Formula & Symmetry & Case & Theory & Remark & Result \\
\hline
AgPSe$_3$ & C2/m & electrons & HSE06 with spin–orbit coupling & - & peak thermoelectric power factor per relaxation time at 300 K for a thermopower magnitude of 100 μV/K or more 17 ×10¹⁰ W/(m K² s) \\
Zn(NH3)CO3 & Pna21 & holes & r2SCAN with spin–orbit coupling & - & absolute Seebeck coefficient S(T = 300 K) at doping level N = 1e+18 cm⁻³ 692 uV/K; absolute Seebeck coefficient S(T = 300 K) at doping level N = 1e+19 cm⁻³ 494 uV/K; absolute Seebeck coefficient S(T = 300 K) at doping level N = 1e+20 cm⁻³ 301 uV/K; absolute Seebeck coefficient S(T = 300 K) at doping level N = 1e+21 cm⁻³ 140 uV/K \\
YNiC & P4$_2$/mmc & - & r²SCAN & - & NN Ni–C separation 1.81 Å; NN Y–C separation 2.51 Å \\
Ga$_2$AlSb$_3$ & I$\bar{4}$m2 & holes & r2SCAN with spin–orbit coupling & The undoped crystal's own electrons and holes change the coefficient by 10 μV/K or more up to 10¹⁹ per cm³ at 900 K, and the second set's often at heavier doping and lower temperature too. Those values hang on the gap, and on giving electrons and holes the same relaxation time. r2SCAN usually makes a gap too narrow. HSE06 gives these bands a gap of 0.96 eV & absolute Seebeck coefficient S(T = 300 K) at doping level N = 1e+18 cm⁻³ 400 uV/K; absolute Seebeck coefficient S(T = 300 K) at doping level N = 1e+19 cm⁻³ 211 uV/K; absolute Seebeck coefficient S(T = 300 K) at doping level N = 1e+20 cm⁻³ 73 uV/K \\
AgCrO$_2$F$_2$ & P2$_1$/m & at T = 300 K & r2SCAN+U & - & median velocity of phonons carrying heat along the worst-conducting direction 1.4 km s⁻¹; median phonon scattering time for heat-carrying modes in the direction of poorest heat conduction 3.5 ps \\
ordered AgIn$_{0.5}$Ga$_{0.5}$TeSe & C2 & - & r2SCAN+rVV10 and r2SCAN & - & α$_e$ 0.189; e⁻ polaron binding energy 4.1 meV; electron polaron effective mass 0.079 m_e; α$_h$ 0.480; binding energy of the hole polaron 10 meV; effective longitudinal optical phonon frequency 22 meV \\
gamma-Ag$_3$SI & - & - & r²SCAN & - & largest component of the Pockels tensor 2.33 pm/V; maximum n³r 46.7 pm/V; largest electro-optic n³r normalised to the permittivity along the field 3.34 pm/V \\
NdY$_3$S$_6$ & P2$_1$/m & at T = 600 K & r²SCAN & - & third- to second-order force ratio F$_3$/F$_2$ in percent at classical thermal displacements 24; percent of heat-carrying phonon scattering due to four-phonon processes 8; Wigner coherence term as a percentage of total κ$_L$ 17 \\
MgGeSe3 & P21/m & - & r2SCAN and r2SCAN+rVV10 & has imaginary modes & electronic contribution to the dielectric constant 6.47; ε$_{ion}$ 3.34; refraction index 2.54; optical birefringence 0.290; reflectance in the transparent region below the gap 0.190; α$_e$ 20.0 Å³ per formula unit \\
elpasolite Cs$_2$NaYBr$_6$ & - & electrons & r2SCAN with spin–orbit coupling & - & absolute Seebeck coefficient S(T = 900 K) at doping level N = 1e+18 cm⁻³ -789 uV/K; absolute Seebeck coefficient S(T = 900 K) at doping level N = 1e+19 cm⁻³ -591 uV/K; absolute Seebeck coefficient S(T = 900 K) at doping level N = 1e+20 cm⁻³ -392 uV/K; absolute Seebeck coefficient S(T = 900 K) at doping level N = 1e+21 cm⁻³ -196 uV/K \\
Gd$_4$Hf$_3$O$_{12}$ & P$\bar{1}$ & at T = 300 K & r²SCAN & - & ω at 50% κ$_{ph}$ accumulation 54 1/cm; ω at 90% κ$_{ph}$ accumulation 138 1/cm \\
hexagonal Fe$_3$Sn & - & at T = 300 K & r²SCAN & - & ω at 50% κ$_{ph}$ accumulation 58 1/cm; ω at 90% κ$_{ph}$ accumulation 178 1/cm \\